Computed values

r2SCAN gives Zr on Al's site in AlSb (space group F-43m) (charge +1) a distance between Zr and its 4 nearest Sb neighbours of 2.81 Å and a k_stretch(Zr–Sb) for the 4 nearest Sb atoms of 6.7 eV/Å².